Calculated properties

Calculations on La(CN2)Br (P21/m) with HSE06 hybrid DFT yield a computed least direct gap of 4.70 eV.
Calculations on La4ZnTe3 (R-3m) with r2SCAN meta-GGA yield a width of the hyperbolic range of photon energy of 0.00 eV, a chroma C* of 15, a lightness L* of 55, a redness a* of 11, a yellowness b* of 10 and a least plasma energy over polarisations of 2.32 eV.